Computed values

MnHfBe₂₄ (C2/m, No. 12), Ga_Be defect (site 5 of 10), substituted fraction x = 1/24 by GGA-PBE => N(E) within ~0.4 eV of E_F 0.202 states/eV per atom, spin polarization P close to the Fermi level -3.75 %, net spin magnetization integrated over the cell 2.255 μ_B, maximum site-projected spin moment 2.470 μ_B
Hf4CN (Cmmm), V substituting for Hf (next to 1 C and 2 N), 6.25% V by BLYP => N(E) within ~0.4 eV of E_F 0.520 states/eV per atom
ordered Sn₀.₄Si₀.₆ (C2/m, No. 12) by GGA-PBEsol => N(E) within ~0.4 eV of E_F 0.144 states/eV per atom
ReRu (P3m1), Pt substituting for Ru (site 3 of 5), 20% Pt by rSCAN => N(E) within ~0.4 eV of E_F 0.779 states/eV per atom
NiPdSi (P31m, No. 157) by AM05 => N(E) within ~0.4 eV of E_F 0.256 states/eV per atom
fcc Li, Bᵢ[0] defect, simulation box of 36 atoms by PW91 => N(E) within ~0.4 eV of E_F 0.462 states/eV per atom
Sn₂SiC (Pmn2₁, No. 31) by LDA => N(E) within ~0.4 eV of E_F 0.354 states/eV per atom
Mo₂VTiO₈ (P-1, No. 2) by RPBE => N(E) within ~0.4 eV of E_F 0.596 states/eV per atom, spin polarization P close to the Fermi level 5.19 %, maximum site-projected spin moment 0.951 μ_B
ordered Zr₀.₅Ti₀.₅B₂ (Immm, No. 71) by r²SCAN => N(E) within ~0.4 eV of E_F 0.114 states/eV per atom
CrTiN₂ (P4/mmm, No. 123), Mo_Cr defect, 25% Mo-doped by GGA-PBEsol => N(E) within ~0.4 eV of E_F 0.507 states/eV per atom, spin polarization P close to the Fermi level 16.84 %, net spin magnetization integrated over the cell 6.545 μ_B, maximum site-projected spin moment 2.264 μ_B
LiPdGa2 (Fm-3m), Co substituting for Pd, 1 in 8 by GGA-PBEsol => N(E) within ~0.4 eV of E_F 0.269 states/eV per atom
TiZrHfN₃ (P3m1, No. 156), O_N defect (next to 3 Hf and 3 Ti), substituted fraction x = 1/12 by PBE+rVV10L+U => N(E) within ~0.4 eV of E_F 0.357 states/eV per atom
Si₅C₃ (P1, No. 1) by LDA => N(E) within ~0.4 eV of E_F 0.107 states/eV per atom
TiTaAl2 (Pmmm) by GGA-PBEsol => N(E) within ~0.4 eV of E_F 0.649 states/eV per atom
WGeSi (C2/m, No. 12) by GGA-PBE => N(E) within ~0.4 eV of E_F 0.197 states/eV per atom
ordered HfS₀.₅SeTe₀.₅ (P3m1, No. 156), Vac_Te[0] defect, biaxial ε_∥ = +1.2%, (0001) plane in the ordered lattice's basis, cell size 24 atoms by GGA-PBE (remark: doubtful) => N(E) within ~0.4 eV of E_F 0.327 states/eV per atom
ordered In₀.₅Ga₀.₅Te (P2/m, No. 10) by TPSS => N(E) within ~0.4 eV of E_F 0.421 states/eV per atom
TaCr₃CN₃ (P3m1, No. 156), B_C defect, substituted fraction x = 1/4 by GGA-PBEsol => N(E) within ~0.4 eV of E_F 0.506 states/eV per atom
HfZrSe3Te (P3m1), neutral Se vacancy (site 3 of 3), 24-atom cell by rev-vdW-DF2 => N(E) within ~0.4 eV of E_F 0.445 states/eV per atom
PbTaS₂ (P6₃/mmc, No. 194) by r²SCAN => N(E) within ~0.4 eV of E_F 0.313 states/eV per atom
Al₂Zr₅C₃ (R-3m, No. 166), Vac_C[0] defect (site 2 of 2), simulation box of 30 atoms by GGA-PBEsol => N(E) within ~0.4 eV of E_F 0.444 states/eV per atom
G-phase Ni₁₆Ta₆Si₇ by LDA => N(E) within ~0.4 eV of E_F 0.619 states/eV per atom
Li4MgBi3 (I4/mmm) by r²SCAN (remark: doubtful) => N(E) within ~0.4 eV of E_F 0.364 states/eV per atom
ordered In₀.₆Ga₀.₄ (I4/mmm, No. 139), Sn_In defect (12-fold site), substituted fraction x = 1/15 by GGA-PBE (remark: doubtful) => N(E) within ~0.4 eV of E_F 0.412 states/eV per atom